DFT results

compound, space group, case, method, remark, substitution energy [eV]
Nb5Ba2O9, "P4/mmm, tetragonal", "Ca on the Ba site, 1 out of 4", DFT (PBEsol), -, 0.90
Zr2BiNaO6, "R3, rhombohedral", "Sb on the Bi site, 1 out of 4", r²SCAN+rVV10, -, 0.24
PdSn5, Fmmm, "Au substituting for Pd, 1 in 4", DFT-LDA, doubtful: it includes the strain energy of another functional's geometry, 0.77
Ti5Al11, P4mm, "Zn substituting for Al (site 7 of 7), 1 in 22", r2SCAN meta-GGA, -, 0.41
GaY2Te, "C2/c, monoclinic", "Al on the Ga site, 1 out of 10", HSE06 hybrid DFT, -, 0.43
Co4TaZr, "F-43m, cubic", "Al on the Co site, 1 out of 16", r²SCAN+rVV10, -, -0.67
Ta3B2, "P4/mbm, tetragonal", "Sc on the Ta site (12-fold site), 1 out of 18", DFT (PBEsol), -, 1.17
In6GaP4As3, Cm, "S substituting for As (next to 4 In), 1 in 9", r2SCAN meta-GGA, -, 0.12
Ir2TaZrSi2, "P21/m, monoclinic", "Mo on the Ta site, 1 out of 4", DFT-LDA, doubtful: it includes the strain energy of another functional's geometry, 0.71
Pt12CrMg3, "P4/mmm, tetragonal", "Pd on the Pt site (site 3 of 5), 1 out of 24", r2SCAN meta-GGA, doubtful, 0.18
SeS, "P212121, orthorhombic", "N on the S site (site 2 of 2), 1 out of 16", rVV10, -, 2.43
AlB2, "P6/mmm, hexagonal", "Ag on the Al site, 1 out of 24", SG4, doubtful, 1.93
AlHf3N, "Cmcm, orthorhombic", "Pb on the Al site, 1 out of 6", HSE06 hybrid DFT, -, 0.94
C15 Co2Zr, "Fd-3m, cubic", "Hf on the Zr site, 1 out of 8", PET-OMAD-S (machine-learned potential), -, -0.11
InZn3Ca2, "Cm, monoclinic", "Ga on the In site, 1 out of 4", r²SCAN+SOC, doubtful: it includes the strain energy of another functional's geometry, -0.07
ZrGe2N4, R3m, "Sb substituting for Ge (3-fold site), 1 in 8", HSE06 hybrid DFT, doubtful: it includes the strain energy of another functional's geometry, 1.93
stannite HgCu2SiTe4, "I-42m, tetragonal", "Cl on the Te site, 1 out of 16", r2SCAN meta-GGA, -, 0.28
Mg2CdZn2O5, I-4m2, "Y substituting for Mg, 1 in 10", PET-OMat-S (machine-learned potential), -, -1.72
MoNb2Ta5C8, "C2/m, monoclinic", "Zr on the Nb site, 1 out of 4", MACE-MPA-0 (machine-learned potential), -, -1.05
SnPtTi6, "Pm-3, cubic", "Zn on the Pt site, 1 out of 4", PBEsol+SOC, doubtful: it includes the strain energy of another functional's geometry, 1.95
delafossite CuScO2, "R-3m, rhombohedral", "Fe on the Cu site, 1 out of 7", HSE06 hybrid DFT, doubtful: it includes the strain energy of another functional's geometry, 0.07
ordered WS0.5Te1.5, "Pmn21, orthorhombic", "P on the S site, 1 out of 4", SCAN, doubtful: it includes the strain energy of another functional's geometry, 1.40
Ca2LaIn9, P4/mmm, "Zn substituting for In (site 4 of 4), 1 in 18", PET-OMAD-S (machine-learned potential), -, 0.45
A15 V3Ge, Pm-3n, "As substituting for Ge, 1 in 8", MACE-MPA-0 (machine-learned potential), -, -0.19